{"formula": "beryllium-doped BAs with a dopant concentration of 10^19.2 cm⁻³, grown at 900 °C and anion share 0.8", "xc": "HSE06 (33% exact exchange in cubic BN) with charge corrections", "acceptor level measured from the valence-band edge [eV]": 0.0488}
{"formula": "gallium-doped GeO2 with a dopant concentration of 10^18 cm⁻³, grown at 1000 °C with anion share 1 and a hydrogen partial pressure of 10^0 bar", "xc": "VASP (PBEsol with hybrid band edges)", "remark": "hydrogen from H2 or its compound with the anion, whichever gives it the lower chemical potential", "acceptor level measured from the valence-band edge [eV]": 0.178}